Computed values

Within DFT-PBE, the (001) surface of rocksalt HfN (space group Fm-3m, #225) (t_film = 13.6 Å) is found to have a mean distance to the nearest neighbour of 2.222 Å, a distance between the film's outermost nuclei of 11.52 Å and a shortest distance between two atoms of 2.127 Å. The (100) surface of SnTeZr (space group P4/nmm, #129) (t_film = 8.2 Å) was studied in DFT-PBE, where its mean distance to the nearest neighbour equals 2.942 Å, its distance between the film's outermost nuclei equals 6.540 Å and its shortest distance between two atoms equals 2.877 Å. The (100) surface of ordered Hf0.5Zr0.5Se2 (space group I-4m2, #119) (t_film = 7.9 Å) was studied in DFT-PBEsol, where its mean distance to the nearest neighbour equals 2.547 Å, its distance between the film's outermost nuclei equals 6.392 Å and its shortest distance between two atoms equals 2.473 Å. Within DFT-PBEsol, the (100) surface of epsilon-Cu3Sn (space group Pmmn, #59) (t_film = 8.5 Å) is found to have a mean distance to the nearest neighbour of 2.609 Å, a distance between the film's outermost nuclei of 6.787 Å and a shortest distance between two atoms of 2.568 Å. The (110) surface of AlN (space group F-43m, #216) (t_film = 7.8 Å) was studied in DFT-PBE, where its mean distance to the nearest neighbour equals 1.856 Å, its distance between the film's outermost nuclei equals 6.227 Å and its shortest distance between two atoms equals 1.800 Å. An isolated sheet of Bi3Cl4O4Y was studied in DFT-PBEsol, where its mean distance to the nearest neighbour equals 2.516 Å, its height between the outermost atoms equals 5.273 Å, its lattice constant a equals 5.397 Å, its mean distance from Bi to its 4 nearest neighbours equals 2.290 Å and its mean distance from Y to its 4 nearest neighbours equals 2.237 Å. The (110) surface of fcc Ir (space group Fm-3m, #225) (t_film = 6.8 Å) was studied in DFT-PBE, where its mean distance to the nearest neighbour equals 2.614 Å, its distance between the film's outermost nuclei equals 5.198 Å and its shortest distance between two atoms equals 2.599 Å. The (100) surface of SiTa2 (space group I4/mcm, #140) (t_film = 9.2 Å) was studied in DFT-PBEsol, where its mean distance to the nearest neighbour equals 2.582 Å, its distance between the film's outermost nuclei equals 7.497 Å and its shortest distance between two atoms equals 2.518 Å. A (110)-oriented film of AlPdZn (ca. 8 Å thick, outermost zinc exchanged for mercury) was studied in DFT-PBEsol, where its mean distance to the nearest neighbour equals 2.531 Å, its height between the outermost atoms equals 7.816 Å and its distance from a replaced site to the nearest atom of the rest of the film equals 2.737 Å. The (10-10) surface of C2NbSi (space group P6_3mc, #186) (t_film = 13.7 Å) was studied in DFT (LDA), where its mean distance to the nearest neighbour equals 1.911 Å, its distance between the film's outermost nuclei equals 13.29 Å and its shortest distance between two atoms equals 1.794 Å. Within DFT-PBE, the (010) surface of As4Ba3Zn2 (space group C2/m, #12) (t_film = 6.8 Å) is found to have a mean distance to the nearest neighbour of 2.701 Å, a distance between the film's outermost nuclei of 4.723 Å and a shortest distance between two atoms of 2.348 Å. The (110) surface of NiCu2 (space group Fm-3m) (5.6 Å film) was studied in DFT-r2SCAN, where its mean distance to the nearest neighbour equals 2.308 Å, its distance between the film's outermost nuclei equals 3.998 Å and its shortest distance between two atoms equals 2.284 Å. The (100) surface of AsNbP (space group C2/m, #12) (t_film = 4.0 Å) was studied in DFT-PBE, where its mean distance to the nearest neighbour equals 2.539 Å, its distance between the film's outermost nuclei equals 1.854 Å and its shortest distance between two atoms equals 2.484 Å. Within DFT-PBE, the (110) surface of Co (space group Fm-3m, #225) (t_film = 11.2 Å) is found to have a mean distance to the nearest neighbour of 2.414 Å, a distance between the film's outermost nuclei of 9.701 Å and a shortest distance between two atoms of 2.363 Å. Within DFT-PBEsol, the (001) surface of α-PbO2-type O2Ti (t_film = 7.3 Å) is found to have a mean distance to the nearest neighbour of 1.847 Å, a distance between the film's outermost nuclei of 6.397 Å and a shortest distance between two atoms of 1.789 Å. The (0001) surface of hexagonal close-packed Ag (t_film = 11.7 Å) was studied in DFT-PBEsol, where its mean distance to the nearest neighbour equals 2.858 Å, its distance between the film's outermost nuclei equals 9.316 Å and its shortest distance between two atoms equals 2.857 Å. Within DFT-PBEsol, a (010)-oriented film of ordered Hf0.5Zr0.5O2 (t_film ≈ 7 Å, surface ∥ parent {100}_tet, Se replacing the outermost O) is found to have a mean distance to the nearest neighbour of 2.226 Å, a height between the outermost atoms of 8.588 Å and a distance from a replaced site to the nearest atom of the rest of the film of 2.585 Å. Within PBE+D3(BJ), an isolated sheet of ordered InSe0.5S0.5 (space group Cm, #8) (2 layers thick) is found to have a mean distance to the nearest neighbour of 2.582 Å, a height between the outermost atoms of 13.68 Å and a mean spacing of the layers of 8.211 Å. A (11-20)-oriented film of CoPt (t_film ≈ 8 Å, surface ∥ parent {110}_cubic, outermost Co → Ni) was studied in DFT-PBE, where its mean distance to the nearest neighbour equals 2.567 Å, its height between the outermost atoms equals 6.695 Å and its distance from a replaced site to the nearest atom of the rest of the film equals 2.486 Å. The (110) surface of ordered Sc0.25Ga0.25Al0.5N (space group P4mm, #99) (t_film = 6.4 Å) was studied in DFT-PBE, where its mean distance to the nearest neighbour equals 2.021 Å, its distance between the film's outermost nuclei equals 4.503 Å and its shortest distance between two atoms equals 1.948 Å. Within DFT-PBEsol, the (010) surface of NiPdSi2 (space group Pmn2_1, #31) (t_film = 16.1 Å) is found to have a mean distance to the nearest neighbour of 2.331 Å, a distance between the film's outermost nuclei of 14.95 Å and a shortest distance between two atoms of 2.254 Å. Within DFT-PBEsol, a (100)-oriented film of CaSi (ca. 11 Å thick, outermost calcium exchanged for yttrium) is found to have a mean distance to the nearest neighbour of 2.711 Å, a height between the outermost atoms of 8.794 Å and a distance from a replaced site to the nearest atom of the rest of the film of 2.910 Å. Within DFT-PBEsol, the (0001) surface of D019 Ni3Sn (t_film = 6.3 Å) is found to have a mean distance to the nearest neighbour of 2.525 Å, a distance between the film's outermost nuclei of 4.502 Å and a shortest distance between two atoms of 2.499 Å. The (11-20) surface of ordered Cd0.5Hg0.5S0.5Se0.5 (space group R3m, #160) (t_film = 8.6 Å) was studied in DFT-PBE, where its mean distance to the nearest neighbour equals 2.546 Å, its distance between the film's outermost nuclei equals 7.030 Å and its shortest distance between two atoms equals 2.503 Å.